{"formula": "trigonal ZrAsBr", "sg": "P3m1", "xc": "r2SCAN meta-GGA", "remark": "doubtful", "hole effective mass (harmonic mean over directions) [m_0]": 1.045}
{"formula": "monoclinic ordered Zr0.25Hf0.75N", "sg": "C2/m", "xc": "DFT (PBEsol)", "average distance between Hf and its 6 nearest neighbours [angstrom]": 2.242}
{"formula": "(001) platinum surface", "case": "9.9 Å film", "xc": "r2SCAN meta-GGA", "density of states N(E) averaged over approximately EF ± 0.2 eV [states/eV per atom]": 1.713}
{"formula": "tetragonal ordered Nb0.25Ta0.75O2", "sg": "P4/mmm", "case": "Sc replacing Nb, 1 in 4", "xc": "PET-MAD-S 1.6 (machine-learned potential)", "ΔE_sub [eV]": -4.63}
{"formula": "tetragonal Cu3MnNi4", "sg": "I4/mmm", "xc": "PW91", "max. atomic spin moment ms [μB]": 3.217}
{"formula": "PtPdSi2", "sg": "Pmc21", "case": "(010) surface, 12.2 Å film", "xc": "DFT (PBE)", "E_vac − EF [eV]": 4.76}
{"formula": "Ag2P2TeS5", "sg": "Cm", "xc": "DFT (PBE)", "E_form [eV per atom]": -0.12}
{"formula": "rhombohedral CuAgMg2Sb2", "sg": "R3m", "case": "Mn replacing Cu, 1 in 4", "xc": "DFT (PBE)", "density of states N(E) averaged over approximately EF ± 0.4 eV [states/eV per atom]": 0.240, "spin polarisation near the Fermi level [%]": -24.76, "total magnetization of the cell [μB]": 3.29, "max. atomic spin moment ms [μB]": 3.057}